Calculated properties

* AgAlSiSe₄ in I-4, no. 82: SCAN mean electron mass 0.25 m_e
* Pb₃Cl₃IBr₂ in R3, no. 146: DFT-LDA mean electron mass 0.39 m_e
* BeSnPAs in I2₁2₁2₁, no. 24: DFT (PBEsol) mean electron mass 0.30 m_e
* InSbS4 in I-4: r2SCAN meta-GGA mean electron mass 0.43 m_e
* CdAlPSe in R3m, no. 160: DFT (PBEsol) mean electron mass 0.12 m_e
* Cd₂HgSTe₂ in Imm2, no. 44: r2SCAN meta-GGA mean electron mass 0.06 m_e
* ordered Mg₀.₂Zn₀.₈S₀.₂Se₀.₈ in R3m, no. 160: GAM mean electron mass 0.13 m_e
* SrCdSn2O6 in R3: WC mean electron mass 0.23 m_e
* K4NiSb2S8 in P-1: r2SCAN+rVV10 mean electron mass 1.41 m_e
* CdMg₂S₂Se in Cmc2₁, no. 36: DFT (PBEsol) mean electron mass 0.21 m_e
* Ca₃Te₂Se in Immm, no. 71: DFT (PBEsol) (remark: doubtful) mean electron mass 0.36 m_e
* CdSiF6 in R-3: HLE16 mean electron mass 0.80 m_e
* ordered Mg₀.₆Zn₀.₄Se₀.₄Te₀.₆ in Imm2, no. 44: DFT (PBEsol) mean electron mass 0.15 m_e
* NaKAuAs in Ama2, no. 40: DFT (PBEsol) mean electron mass 0.28 m_e
* ordered Mg₀.₂Cd₀.₈S in Imm2, no. 44: r2SCAN+D3(BJ) mean electron mass 0.19 m_e
* Cd2Hg3ZnS6 in Cm: r2SCAN+D4 mean electron mass 0.09 m_e